Computed values

DFT-PBEsol predicts that Al3 As2 Ga2 N3 (C2) has a calculated band gap of 1.07 eV.
DFT-PBEsol predicts that Cr substituting for Mo in a sheet of MoTe2 (1 in 12) has an electron affinity of 3.97 eV.
DFT-r2SCAN gives a (1 1 0) slab of Ga1 La2 Pd1 (P4/mmm) (d_slab = 7.7 Å) a work function of 3.01 eV.
DFT-r2SCAN gives a Ni dopant on a Pd site (site 2 of 3) in Bi2 Pd3 S2 (C2/m) (1 in every 12 substituted) a density of states within about 0.4 eV of the Fermi level of 0.302 states/eV per atom.
DFT-HSE06 predicts that Sn substituting for Si in Ta5B2Si (Fmmm) (1 in 4) has a substitution energy of 2.63 eV.
DFT-PBEsol predicts that a (010) film of MgPd3P (about 8 Å thick (on the ordered crystal's own axes), with Zn for the outermost Mg) has a mean distance to the nearest neighbour of 2.357 Å, a height between the outermost atoms of 6.109 Å and a distance from a replaced site to the nearest atom of the rest of the film of 2.556 Å.
DFT-HSE06 gives a (0 0 1) slab of Mo1 O2 Rb2 S2 (C2/c) (d_slab = 8.4 Å) a calculated band gap of 3.53 eV.
BEEF-vdW gives MnIn (P4/mmm) a volume of 18.4 Å³ per atom.
MACE-MPA-0 (machine-learned potential) gives Fe1 Pb1 Rh4 Sn1 Zn1 (I-4m2) a transverse speed of sound in a polycrystal of 1.714 km/s and an elastic Debye temperature of 230.4 K.
DFT-r2SCAN gives a Rb dopant on a Na site in Li1 Na1 Te2 Zn1 (P3m1) (1 in every 9 substituted) a lattice constant a of 4.476 Å, a lattice constant c of 7.753 Å, a mean distance from the doped site to its 9 nearest neighbours of 3.571 Å and a change in volume per atom of 2.494 %.
HSEsol predicts that La1 Rh4 Sn6 (I-42m) has a density of states within about 0.4 eV of the Fermi level of 0.321 states/eV per atom.
HSE12s gives a (0 0 1) slab of Pt1 Ru6 Ta5 (Immm) (d_slab = 12.7 Å) (remark: doubtful: it includes the strain energy of another functional's geometry) a surface energy of 3.11 J/m².
r2SCAN+SOC predicts that a Ti dopant on a vanadium site in A15 V3Pd (1 in every 24 substituted) has a density of states within about 0.4 eV of the Fermi level of 1.231 states/eV per atom.
DFT-HSE06 predicts that a Cd dopant on an In site in Ag2 In2 S3 Se1 (C2) (1 in every 12 substituted) has a calculated widest gap near the Fermi level of 1.325 eV and a calculated gap between filled and empty levels of 0.000 eV.
r2SCAN+D3(BJ) predicts that silicon(IV) sulfide (SiS2) (P21/c) has a mean electron mass of 0.57 electron masses.
DFT-r2SCAN predicts that a neutral Rh vacancy in a sheet of BiRhBr6 (32-atom cell) has an electron affinity of 6.76 eV.